Calculated properties

* Fe2WB3 (Amm2, #38), neutral vacancy on the boron sublattice (site 2 of 4), 36-atom cell: r2SCAN density of states within about 0.4 eV of the Fermi energy 0.443 states/eV per atom, spin polarisation in the vicinity of the Fermi level -20.10 %, total magnetic moment per cell 25.45 μB, maximum spin magnetic moment on a single atom 2.190 μB
* NiCo3Si4 (R3, #146): r2SCAN density of states within about 0.4 eV of the Fermi energy 0.333 states/eV per atom
* CuAl3 (P4/mmm), Sn substituting for Al (next to 12 Al), 1 in 24: r²SCAN+SOC density of states within about 0.4 eV of the Fermi energy 0.316 states/eV per atom
* PdFe (R-3m, #166): LDA density of states within about 0.4 eV of the Fermi energy 1.011 states/eV per atom, spin polarisation in the vicinity of the Fermi level -63.90 %, maximum spin magnetic moment on a single atom 2.904 μB [expt.: PdFe (CuAu type, P4/mmm): ordered moment = 2.9 μB (for Fe, ordered state)]